Relaxed structures from a DFT study of the reaction NH3 → NH2* + H* (dissociative adsorption) on bare Cu(111)

They can include metastable forms and reference structures, such as a clean host or a free molecule. Learned potentials proposed many of the starting structures, and made any amorphous part.

A slab (Cu64H3N), relaxed in r2SCAN+rVV10 with the first 32 atoms held:
68
Lattice="10.07 0 0 -5.035 8.7209 0 0 0 22.5" pbc="T T F"
Cu 0 1.454 6
Cu 2.518 1.454 6
Cu 5.035 1.454 6
Cu 7.553 1.454 6
Cu -1.259 3.634 6
Cu 1.259 3.634 6
Cu 3.776 3.634 6
Cu 6.294 3.634 6
Cu -2.517 5.814 6
Cu 0 5.814 6
Cu 2.517 5.814 6
Cu 5.035 5.814 6
Cu -3.776 7.994 6
Cu -1.259 7.994 6
Cu 1.259 7.994 6
Cu 3.776 7.994 6
Cu 1.259 0.727 8.056
Cu 3.776 0.727 8.056
Cu 6.294 0.727 8.056
Cu 8.811 0.727 8.056
Cu 0 2.907 8.056
Cu 2.517 2.907 8.056
Cu 5.035 2.907 8.056
Cu 7.552 2.907 8.056
Cu -1.259 5.087 8.056
Cu 1.259 5.087 8.056
Cu 3.776 5.087 8.056
Cu 6.294 5.087 8.056
Cu -2.518 7.267 8.056
Cu 0 7.267 8.056
Cu 2.518 7.267 8.056
Cu 5.035 7.267 8.056
Cu 2.511 0.004 10.101
Cu 5.028 0.002 10.092
Cu 7.544 0.003 10.093
Cu 10.061 0.004 10.101
Cu 1.251 2.186 10.101
Cu 3.767 2.185 10.094
Cu 6.287 2.204 10.131
Cu 8.804 2.184 10.095
Cu -0.006 4.368 10.093
Cu 2.508 4.367 10.093
Cu 5.044 4.357 10.131
Cu 7.528 4.356 10.131
Cu -1.263 6.546 10.094
Cu 1.252 6.545 10.1
Cu 3.765 6.545 10.093
Cu 6.286 6.545 10.095
Cu 5.009 1.438 12.114
Cu 7.56 1.438 12.117
Cu -0.006 1.456 12.141
Cu 2.505 1.457 12.141
Cu -1.241 3.636 12.116
Cu 1.25 3.641 12.143
Cu 3.74 3.635 12.117
Cu -2.517 5.844 12.116
Cu -0.009 5.82 12.138
Cu 2.507 5.82 12.139
Cu 5.015 5.845 12.115
Cu -3.786 8.004 12.141
Cu -1.267 7.999 12.143
Cu 1.25 7.999 12.137
Cu 3.765 7.999 12.143
Cu 6.284 3.64 12.291
N 6.287 3.64 14.378
H 6.194 2.695 14.736
H 7.152 4.03 14.739
H 5.517 4.194 14.741

A slab (Cu64H3N), relaxed in r2SCAN+rVV10 with the first 32 atoms held:
68
Lattice="10.07 0 0 -5.035 8.7209 0 0 0 22.5" pbc="T T F"
Cu 0 1.454 6
Cu 2.518 1.454 6
Cu 5.035 1.454 6
Cu 7.552 1.454 6
Cu -1.259 3.634 6
Cu 1.259 3.634 6
Cu 3.776 3.634 6
Cu 6.294 3.634 6
Cu -2.518 5.814 6
Cu 0 5.814 6
Cu 2.518 5.814 6
Cu 5.035 5.814 6
Cu -3.776 7.994 6
Cu -1.259 7.994 6
Cu 1.259 7.994 6
Cu 3.776 7.994 6
Cu 1.259 0.727 8.056
Cu 3.776 0.727 8.056
Cu 6.294 0.727 8.056
Cu 8.811 0.727 8.056
Cu 0 2.907 8.056
Cu 2.518 2.907 8.056
Cu 5.035 2.907 8.056
Cu 7.552 2.907 8.056
Cu -1.259 5.087 8.056
Cu 1.259 5.087 8.056
Cu 3.776 5.087 8.056
Cu 6.294 5.087 8.056
Cu -2.518 7.267 8.056
Cu 0 7.267 8.056
Cu 2.518 7.267 8.056
Cu 5.035 7.267 8.056
Cu 2.51 0.005 10.097
Cu 5.026 0.004 10.09
Cu 7.545 0.022 10.126
Cu 10.062 0.004 10.091
Cu 1.252 2.187 10.089
Cu 3.767 2.187 10.089
Cu 6.301 2.175 10.126
Cu 8.787 2.175 10.126
Cu -0.005 4.364 10.089
Cu 2.509 4.364 10.096
Cu 5.024 4.365 10.089
Cu 7.544 4.365 10.091
Cu -1.266 6.545 10.098
Cu 1.253 6.542 10.089
Cu 3.767 6.542 10.089
Cu 6.286 6.544 10.097
Cu 0.016 1.456 12.11
Cu 2.508 1.46 12.137
Cu 4.999 1.454 12.109
Cu 1.25 3.639 12.131
Cu 3.766 3.639 12.132
Cu -1.259 3.663 12.111
Cu 6.274 3.663 12.11
Cu -2.527 5.823 12.134
Cu -0.008 5.818 12.138
Cu 2.508 5.818 12.131
Cu 5.024 5.818 12.135
Cu -3.783 7.997 12.134
Cu -1.272 7.997 12.134
Cu 1.232 7.979 12.109
Cu 3.783 7.978 12.109
Cu 7.543 1.459 12.28
N 7.537 1.456 14.371
H 7.547 0.507 14.731
H 6.707 1.92 14.729
H 8.351 1.941 14.737

A slab (Cu64H3N), relaxed in r2SCAN+rVV10 with the first 32 atoms held:
68
Lattice="10.07 0 0 -5.035 8.7209 0 0 0 22.5" pbc="T T F"
Cu 0 1.454 6
Cu 2.518 1.454 6
Cu 5.035 1.454 6
Cu 7.553 1.454 6
Cu -1.259 3.634 6
Cu 1.259 3.634 6
Cu 3.776 3.634 6
Cu 6.294 3.634 6
Cu -2.517 5.814 6
Cu 0 5.814 6
Cu 2.517 5.814 6
Cu 5.035 5.814 6
Cu -3.776 7.994 6
Cu -1.259 7.994 6
Cu 1.259 7.994 6
Cu 3.776 7.994 6
Cu 1.259 0.727 8.056
Cu 3.776 0.727 8.056
Cu 6.294 0.727 8.056
Cu 8.811 0.727 8.056
Cu 0 2.907 8.056
Cu 2.517 2.907 8.056
Cu 5.035 2.907 8.056
Cu 7.552 2.907 8.056
Cu -1.259 5.087 8.056
Cu 1.259 5.087 8.056
Cu 3.776 5.087 8.056
Cu 6.294 5.087 8.056
Cu -2.518 7.267 8.056
Cu 0 7.267 8.056
Cu 2.518 7.267 8.056
Cu 5.035 7.267 8.056
Cu 2.513 0.001 10.096
Cu 5.033 0.029 10.136
Cu -1.26 2.206 10.106
Cu 1.254 2.182 10.09
Cu 3.786 2.175 10.113
Cu 6.285 2.186 10.126
Cu 7.524 4.35 10.133
Cu -0.008 4.366 10.082
Cu 2.509 4.368 10.081
Cu 5.044 4.357 10.111
Cu -3.762 6.533 10.118
Cu -1.263 6.545 10.084
Cu 1.231 6.535 10.11
Cu 3.772 6.544 10.087
Cu 2.512 8.718 10.084
Cu 5.029 8.72 10.092
Cu 2.495 1.449 12.121
Cu 7.608 1.418 12.08
Cu 0.007 1.451 12.131
Cu 1.263 3.627 12.117
Cu 3.716 3.67 12.079
Cu 2.508 5.821 12.126
Cu 5.025 5.834 12.117
Cu -3.781 7.995 12.132
Cu -1.271 8.005 12.117
Cu 1.27 7.974 12.123
Cu 3.779 7.986 12.135
Cu -1.239 3.633 12.175
Cu -2.516 5.825 12.183
Cu -0.006 5.814 12.18
Cu 5.023 1.419 12.268
Cu 6.291 3.647 12.253
H -1.261 5.082 13.112
N 5.632 2.556 13.746
H 4.921 2.962 14.348
H 6.338 2.16 14.359

A slab (Cu64H3N), relaxed in r2SCAN+rVV10 with the first 32 atoms held:
68
Lattice="10.07 0 0 -5.035 8.7209 0 0 0 22.5" pbc="T T F"
Cu 0 1.454 6
Cu 2.518 1.454 6
Cu 5.035 1.454 6
Cu 7.553 1.454 6
Cu -1.259 3.634 6
Cu 1.259 3.634 6
Cu 3.776 3.634 6
Cu 6.294 3.634 6
Cu -2.517 5.814 6
Cu 0 5.814 6
Cu 2.517 5.814 6
Cu 5.035 5.814 6
Cu -3.776 7.994 6
Cu -1.259 7.994 6
Cu 1.259 7.994 6
Cu 3.776 7.994 6
Cu 1.259 0.727 8.056
Cu 3.776 0.727 8.056
Cu 6.294 0.727 8.056
Cu 8.811 0.727 8.056
Cu 0 2.907 8.056
Cu 2.517 2.907 8.056
Cu 5.035 2.907 8.056
Cu 7.552 2.907 8.056
Cu -1.259 5.087 8.056
Cu 1.259 5.087 8.056
Cu 3.776 5.087 8.056
Cu 6.294 5.087 8.056
Cu -2.518 7.267 8.056
Cu 0 7.267 8.056
Cu 2.518 7.267 8.056
Cu 5.035 7.267 8.056
Cu 2.514 0.004 10.094
Cu 5.031 0 10.082
Cu 7.545 0.022 10.11
Cu 10.061 0.006 10.097
Cu 1.25 2.19 10.097
Cu 3.766 2.201 10.108
Cu 6.286 2.2 10.11
Cu 8.808 2.184 10.081
Cu 5.042 4.345 10.146
Cu -0.02 4.357 10.106
Cu 2.537 4.354 10.125
Cu 7.522 4.353 10.134
Cu -3.778 6.544 10.086
Cu -1.262 6.538 10.089
Cu 1.252 6.539 10.086
Cu 3.765 6.539 10.084
Cu 2.496 1.449 12.122
Cu 5.016 1.401 12.076
Cu 0.006 1.452 12.122
Cu 1.238 3.642 12.123
Cu -0.009 5.821 12.127
Cu 2.495 5.845 12.121
Cu -2.515 5.859 12.118
Cu 5.033 5.884 12.08
Cu -3.78 8.012 12.136
Cu -1.266 7.996 12.131
Cu 1.251 7.998 12.129
Cu 3.766 8.006 12.128
Cu 7.555 1.452 12.163
Cu -1.255 3.64 12.171
Cu 3.722 3.646 12.248
Cu 6.313 3.667 12.369
H 7.675 2.838 13.132
N 4.905 3.717 13.781
H 4.938 2.919 14.407
H 4.841 4.545 14.365

A slab (Cu64H3N), relaxed in r2SCAN+rVV10 with the first 32 atoms held:
68
Lattice="10.07 0 0 -5.035 8.7209 0 0 0 22.5" pbc="T T F"
Cu 0 1.454 6
Cu 2.518 1.454 6
Cu 5.035 1.454 6
Cu 7.553 1.454 6
Cu -1.259 3.634 6
Cu 1.259 3.634 6
Cu 3.776 3.634 6
Cu 6.294 3.634 6
Cu -2.517 5.814 6
Cu 0 5.814 6
Cu 2.517 5.814 6
Cu 5.035 5.814 6
Cu -3.776 7.994 6
Cu -1.259 7.994 6
Cu 1.259 7.994 6
Cu 3.776 7.994 6
Cu 1.259 0.727 8.056
Cu 3.776 0.727 8.056
Cu 6.294 0.727 8.056
Cu 8.811 0.727 8.056
Cu 0 2.907 8.056
Cu 2.517 2.907 8.056
Cu 5.035 2.907 8.056
Cu 7.552 2.907 8.056
Cu -1.259 5.087 8.056
Cu 1.259 5.087 8.056
Cu 3.776 5.087 8.056
Cu 6.294 5.087 8.056
Cu -2.518 7.267 8.056
Cu 0 7.267 8.056
Cu 2.518 7.267 8.056
Cu 5.035 7.267 8.056
Cu 2.51 0 10.098
Cu 5.035 0.002 10.086
Cu 7.542 0.031 10.126
Cu 1.25 2.186 10.094
Cu 3.768 2.187 10.087
Cu 6.296 2.204 10.146
Cu 8.792 2.172 10.106
Cu 5.05 4.348 10.137
Cu -0.004 4.368 10.082
Cu 2.514 4.37 10.089
Cu 7.532 4.355 10.109
Cu -1.281 6.534 10.111
Cu 1.257 6.549 10.085
Cu 3.784 6.535 10.106
Cu 6.286 6.546 10.081
Cu 5.025 8.719 10.097
Cu 4.965 1.433 12.083
Cu 0.007 1.452 12.123
Cu 2.495 1.456 12.138
Cu 1.251 3.642 12.13
Cu 3.724 3.627 12.12
Cu -1.212 3.658 12.074
Cu -0.008 5.821 12.126
Cu 2.507 5.818 12.124
Cu -3.787 8.015 12.124
Cu -1.273 7.993 12.131
Cu 1.235 7.977 12.12
Cu 3.77 7.987 12.124
Cu 7.565 1.418 12.248
Cu -2.527 5.83 12.164
Cu 5.018 5.828 12.171
Cu 6.241 3.649 12.376
H 6.282 5.246 13.139
N 6.917 2.41 13.781
H 6.238 1.936 14.368
H 7.589 2.843 14.406

A slab (Cu64H3N), relaxed in r2SCAN+rVV10 with the first 32 atoms held:
68
Lattice="10.07 0 0 -5.035 8.7209 0 0 0 22.5" pbc="T T F"
Cu 0 1.454 6
Cu 2.518 1.454 6
Cu 5.035 1.454 6
Cu 7.552 1.454 6
Cu -1.259 3.634 6
Cu 1.259 3.634 6
Cu 3.776 3.634 6
Cu 6.294 3.634 6
Cu -2.518 5.814 6
Cu 0 5.814 6
Cu 2.518 5.814 6
Cu 5.035 5.814 6
Cu -3.776 7.994 6
Cu -1.259 7.994 6
Cu 1.259 7.994 6
Cu 3.776 7.994 6
Cu 1.259 0.727 8.056
Cu 3.776 0.727 8.056
Cu 6.294 0.727 8.056
Cu 8.811 0.727 8.056
Cu 0 2.907 8.056
Cu 2.518 2.907 8.056
Cu 5.035 2.907 8.056
Cu 7.552 2.907 8.056
Cu -1.259 5.087 8.056
Cu 1.259 5.087 8.056
Cu 3.776 5.087 8.056
Cu 6.294 5.087 8.056
Cu -2.518 7.267 8.056
Cu 0 7.267 8.056
Cu 2.518 7.267 8.056
Cu 5.035 7.267 8.056
Cu 2.513 0.007 10.092
Cu 5.031 0.02 10.103
Cu 7.544 0.018 10.103
Cu 10.062 0.006 10.091
Cu 1.253 2.185 10.088
Cu 3.796 2.168 10.133
Cu 6.287 2.192 10.142
Cu 8.779 2.167 10.132
Cu -2.517 4.363 10.077
Cu -0.004 4.361 10.086
Cu 2.509 4.362 10.086
Cu 5.023 4.362 10.078
Cu -1.279 6.536 10.109
Cu 1.253 6.545 10.074
Cu 3.786 6.535 10.109
Cu 6.288 6.548 10.089
Cu 0.003 1.463 12.127
Cu 2.5 1.464 12.13
Cu 1.251 3.643 12.127
Cu -1.238 3.655 12.108
Cu 3.74 3.657 12.11
Cu 6.288 3.716 12.106
Cu -0.008 5.818 12.122
Cu 2.509 5.819 12.121
Cu 1.25 7.941 12.074
Cu -3.784 8.024 12.12
Cu -1.278 7.994 12.112
Cu 3.78 7.993 12.111
Cu -2.522 5.836 12.183
Cu 5.024 5.837 12.182
Cu 4.994 1.475 12.263
Cu 7.579 1.472 12.259
H 6.285 5.101 13.125
N 6.288 1.462 13.74
H 6.286 0.646 14.343
H 6.291 2.274 14.35
